DFT results

[r2SCAN ΔSCF on r2SCAN+rVV10 geometries] amorphous SiO2 with 4.1 Si-CH3 per nm², surface O atom (bonded to 2 Si, and to Al of the adsorbate; 1.5 Å below the adsorbate-free surface's top heavy atom) beside intact adsorbed AlMe3, coverage 0.69 per nm² (remark: its lab check passed, but had no case like this; one small patch, and a learned potential made the glass; at best metastable, as a reacted form is lower): O 1s core ionization energy (relative to the vacuum level of the surface with no adsorbate, calibrated using one experimental peak) = 537.84 eV, O 1s chemical shift referenced to the substrate's own O 1s line = 0.51 eV, O 1s CLS in the initial-state approximation, relative to the substrate peak = 0.58 eV, final-state (screening) contribution to the O 1s binding energy shift from the substrate line = -0.07 eV